DFT results

| Compound | Space group | System | Method | Remark | Result |
|---|---|---|---|---|---|
| an adlayer of (CH3)3CN on Si-terminated tetragonal WSi2(112) | - | 1.66 nm² cell | rev-vdW-DF2 | the surface itself rearranges | work function at an adsorbate density of 3.6 nm⁻² 3.15 eV; average Bader charge per adsorbate at a coverage of 3.6 nm⁻² -1.46 e |
| TaN | P-6m2 | free-standing 0.99 nm diameter [10-10] nanowire, 36 atoms per repeat, as Ta18N18 | RPBE on rescaled r2SCAN geometries | this method missed its lab check on elements' work functions | workfunction ϕ 4.00 eV |
| an adlayer of EtCp on Ru(10-11) | - | 1.59 nm² cell | rev-vdW-DF2 | - | work function at an adsorbate density of 0.6 nm⁻² 4.54 eV; average Bader charge per adsorbate at a coverage of 0.6 nm⁻² -0.51 e; work function at an adsorbate density of 1.3 nm⁻² 4.03 eV; average Bader charge per adsorbate at a coverage of 1.3 nm⁻² -0.58 e; work function at an adsorbate density of 1.9 nm⁻² 3.78 eV; average Bader charge per adsorbate at a coverage of 1.9 nm⁻² -0.61 e |
| pseudomorphic Mo overlayer on Al(111) | - | 3-ML overlayer | r2SCAN+rVV10 | - | electronic work function (EWF) 4.62 eV; shortest bond from the contact layer to a substrate Al atom 2.73 Å; magnitude of the topmost atomic layer's Hirshfeld magnetic moment per atom (spin only) 0.00 μ_B; d-band center of the top layer relative to the Fermi level -0.13 eV |
| initially bare Al(110), after adsorbing 6.7 H per nm² | - | 0.90 nm² cell | RPBE//r2SCAN+rVV10 | a rebuilt layer, which a real surface needn't reach; r2SCAN+rVV10 missed its lab check on level shifts | electronic work function 4.49 eV; shift in work function (ΔΦ) caused by the surface modification 0.46 eV |
| MeC(NMe)2 adsorbed on the Co/Si-terminated CoSi(100) surface | - | 1.56 nm² cell, Me-amd: N,N'-dimethylacetamidinate | rev-vdW-DF2 | - | work function at an adsorbate density of 2.6 nm⁻² 2.69 eV; average Bader charge per adsorbate at a coverage of 2.6 nm⁻² -0.72 e; work function at an adsorbate density of 3.2 nm⁻² 2.56 eV; average Bader charge per adsorbate at a coverage of 3.2 nm⁻² -0.73 e; work function at an adsorbate density of 3.8 nm⁻² 2.39 eV; average Bader charge per adsorbate at a coverage of 3.8 nm⁻² -0.73 e |
| atomic C overlayer on Si-terminated IrSi(011), with axes b < a < c | - | A = 1.57 nm² | rev-vdW-DF2 | the surface itself rearranges; at best metastable in rev-vdW-DF2 | work function at an adsorbate density of 10.2 nm⁻² 4.54 eV; average Bader charge per adsorbate at a coverage of 10.2 nm⁻² -1.48 e; work function at an adsorbate density of 10.8 nm⁻² 4.70 eV; average Bader charge per adsorbate at a coverage of 10.8 nm⁻² -1.50 e; work function at an adsorbate density of 11.4 nm⁻² 4.60 eV; average Bader charge per adsorbate at a coverage of 11.4 nm⁻² -1.43 e |
| Ag | Fm-3m | freestanding [110]-oriented nanowire, 1.51 nm in diameter,, 30 atoms/cell | PBEsol on rescaled r2SCAN geometries | this method missed its lab check on elements' work functions | workfunction ϕ 4.45 eV |
| atomic hydrogen adsorbed as a layer on Al-terminated RuAl(100) | - | A = 1.07 nm² | rev-vdW-DF2 | - | work function at an adsorbate density of 20.5 nm⁻² 6.27 eV; average Bader charge per adsorbate at a coverage of 20.5 nm⁻² -0.54 e; work function at an adsorbate density of 22.3 nm⁻² 6.85 eV; average Bader charge per adsorbate at a coverage of 22.3 nm⁻² -0.55 e; work function at an adsorbate density of 23.3 nm⁻² 6.74 eV; average Bader charge per adsorbate at a coverage of 23.3 nm⁻² -0.55 e |
| Rh | Fm-3m | freestanding 2.2 nm (111) film, 10 ML thick | PBEsol on rescaled r2SCAN geometries | this method missed its lab check on elements' work functions | workfunction ϕ 5.27 eV |
| NiAl | Pm-3m | freestanding [100]-oriented nanowire, 0.46 nm in diameter,, 4 atoms per unit cell, composition Al2Ni2 | PBEsol on rescaled r2SCAN geometries | this method missed its lab check on elements' work functions; the relaxation wasn't fully converged | workfunction ϕ 4.10 eV |
| NO overlayer on the Al-terminated (110) face of γ-TiAl | - | A = 1.37 nm² | rev-vdW-DF2 | - | work function at an adsorbate density of 0.7 nm⁻² 4.26 eV; average Bader charge per adsorbate at a coverage of 0.7 nm⁻² -2.10 e; work function at an adsorbate density of 2.9 nm⁻² 4.30 eV; average Bader charge per adsorbate at a coverage of 2.9 nm⁻² -2.15 e |
| bare Cu(110) following chlorine adsorption, 2.8 × 10¹⁴ cm⁻² Cl added | - | cell area 0.72 nm² | r2SCAN+rVV10 | this method missed its lab check on level shifts | electronic work function 5.36 eV; shift in work function (ΔΦ) caused by the surface modification 0.82 eV |
| an adlayer of atomic Ni on Ni-terminated δ-Ni2Si(100) (axes b < a < c) | - | 1.05 nm² cell | rev-vdW-DF2 | lies above a mixture of thinner and denser layers in rev-vdW-DF2; the program warned about an electronic state | work function at an adsorbate density of 15.3 nm⁻² 4.96 eV; average Bader charge per adsorbate at a coverage of 15.3 nm⁻² -0.11 e |
| adsorbed layer of nitrogen atoms on the Si termination of C49-TiSi2(021) (lattice constants a < c < b) | - | A = 1.36 nm² | rev-vdW-DF2 | - | work function at an adsorbate density of 5.9 nm⁻² 4.52 eV; average Bader charge per adsorbate at a coverage of 5.9 nm⁻² -2.09 e |
| pseudomorphic Au overlayer on Ti(0001) | - | 2-ML overlayer | r2SCAN+rVV10 | the slab's magnetism may be an artefact | electronic work function (EWF) 5.09 eV; shortest bond from the contact layer to a substrate Ti atom 2.76 Å; magnitude of the topmost atomic layer's Hirshfeld magnetic moment per atom (spin only) 0.00 μ_B; d-band center of the top layer relative to the Fermi level -3.57 eV |
| pseudomorphic W overlayer on Pt(111) | - | 3-ML overlayer | r2SCAN+rVV10 | the slab's magnetism may be an artefact | electronic work function (EWF) 5.36 eV; shortest bond from the contact layer to a substrate Pt atom 2.69 Å; q_Bader per atom (first layer) 0.41 e; magnitude of the topmost atomic layer's Hirshfeld magnetic moment per atom (spin only) 0.00 μ_B; d-band center of the top layer relative to the Fermi level 0.20 eV |
| CH3O adlayer on the Si-terminated (10-11) surface of hexagonal MoSi2 | - | A = 1.07 nm² | rev-vdW-DF2 | - | work function at an adsorbate density of 0.9 nm⁻² 4.50 eV; average Bader charge per adsorbate at a coverage of 0.9 nm⁻² -0.79 e; work function at an adsorbate density of 1.9 nm⁻² 4.00 eV; average Bader charge per adsorbate at a coverage of 1.9 nm⁻² -0.80 e; work function at an adsorbate density of 2.8 nm⁻² 3.56 eV; average Bader charge per adsorbate at a coverage of 2.8 nm⁻² -0.81 e |
| Nb | Im-3m | freestanding 1.88 nm (110) film, 8 ML thick | RPBE on rescaled r2SCAN geometries | this method missed its lab check on elements' work functions | workfunction ϕ 4.36 eV |
| pseudomorphic Cu on bare c-TaN(100) | - | 3-ML overlayer | r2SCAN+rVV10 | includes a change of the substrate itself; a soft, vacancy-free slab, unlike the real crystal; the slab's layers can slide, which moves energies by 0.2 eV | electronic work function (EWF) 4.46 eV; shortest bond from the contact layer to a substrate N atom 2.05 Å; q_Bader per atom (first layer) -0.07 e; magnitude of the topmost atomic layer's Hirshfeld magnetic moment per atom (spin only) 0.00 μ_B; d-band center of the top layer relative to the Fermi level -2.16 eV |
| pseudomorphic Re overlayer on Al(110) | - | 3-ML overlayer | r2SCAN+rVV10 | - | electronic work function (EWF) 4.50 eV; shortest bond from the contact layer to a substrate Al atom 2.67 Å; magnitude of the topmost atomic layer's Hirshfeld magnetic moment per atom (spin only) 0.00 μ_B; d-band center of the top layer relative to the Fermi level -0.83 eV |
| single Fe atom on freestanding 1H-NbS2 monolayer with an S divacancy formed by removing the top and bottom S atoms of one column | - | as adsorbed, periodic sheet model with 46 atoms | rev-vdW-DF2 | - | work function on the side with the atom 6.00 eV |
| pseudomorphic Ag overlayer on Al(110) | - | θ = 1 ML | r2SCAN+rVV10 | - | electronic work function (EWF) 4.32 eV; shortest bond from the contact layer to a substrate Al atom 2.71 Å; magnitude of the topmost atomic layer's Hirshfeld magnetic moment per atom (spin only) 0.00 μ_B; d-band center of the top layer relative to the Fermi level -5.12 eV |
| atomic nitrogen adsorbed as a layer on Si-terminated NiSi2(111) | - | A = 1.15 nm² | rev-vdW-DF2 | - | work function at an adsorbate density of 0.9 nm⁻² 4.94 eV; average Bader charge per adsorbate at a coverage of 0.9 nm⁻² -1.83 e |
| pseudomorphic Re on Ta(100) | - | 3 monolayers | r2SCAN+rVV10 | - | electronic work function (EWF) 4.41 eV; shortest bond from the contact layer to a substrate Ta atom 2.75 Å; q_Bader per atom (first layer) -0.65 e; magnitude of the topmost atomic layer's Hirshfeld magnetic moment per atom (spin only) 0.00 μ_B; d-band center of the top layer relative to the Fermi level -0.94 eV |
| an adlayer of atomic Ir on Al/Ir-terminated IrAl(110) | - | 1.02 nm² cell | rev-vdW-DF2 | lies above a mixture of thinner and denser layers in rev-vdW-DF2 | work function at an adsorbate density of 9.8 nm⁻² 5.43 eV; average Bader charge per adsorbate at a coverage of 9.8 nm⁻² -0.49 e; work function at an adsorbate density of 11.7 nm⁻² 5.48 eV; average Bader charge per adsorbate at a coverage of 11.7 nm⁻² -0.44 e; work function at an adsorbate density of 13.7 nm⁻² 5.45 eV; average Bader charge per adsorbate at a coverage of 13.7 nm⁻² -0.43 e |
| bare W(110) | - | inhibitor layer of FC6H4NH2 (bound by FC6H4NH2 → C6H5NF* + ½ H2), 1.48 nm² cell, 0.7 molecules per nm² | r2SCAN+rVV10 | - | vacuum level relative to the Fermi level, E_vac − EF 4.45 eV |
| TiN | Fm-3m | freestanding 1.83 nm (111) film, 15 atomic planes thick, titanium outermost on each side | RPBE on rescaled r2SCAN geometries | this method missed its lab check on elements' work functions | workfunction ϕ 4.33 eV |
| pseudomorphic Pd overlayer on Ag(111) | - | θ = 1 ML | r2SCAN+rVV10 | - | electronic work function (EWF) 5.21 eV; shortest bond from the contact layer to a substrate Ag atom 2.78 Å; q_Bader per atom (first layer) -0.11 e; magnitude of the topmost atomic layer's Hirshfeld magnetic moment per atom (spin only) 0.00 μ_B; d-band center of the top layer relative to the Fermi level -1.52 eV |
| pseudomorphic Pt on a MoS2 monolayer | - | 3-ML overlayer | r2SCAN+rVV10 | - | electronic work function (EWF) 5.22 eV; shortest bond from the contact layer to a substrate S atom 2.32 Å; q_Bader per atom (first layer) -0.02 e; magnitude of the topmost atomic layer's Hirshfeld magnetic moment per atom (spin only) 0.00 μ_B; d-band center of the top layer relative to the Fermi level -2.07 eV |
| TaP | I41md | freestanding 1.71 nm (001) film, asymmetric slab of 12 atomic layers, Ta-terminated top surface | RPBE on rescaled r2SCAN geometries | this method missed its lab check on elements' work functions | average work function of the top and bottom surfaces 4.59 eV |
| pseudomorphic Ta overlayer on Pd(100) | - | θ = 1 ML | r2SCAN+rVV10 | the slab's magnetism may be an artefact | electronic work function (EWF) 5.08 eV; shortest bond from the contact layer to a substrate Pd atom 2.76 Å; q_Bader per atom (first layer) 0.51 e; magnitude of the topmost atomic layer's Hirshfeld magnetic moment per atom (spin only) 0.03 μ_B; d-band center of the top layer relative to the Fermi level 0.71 eV |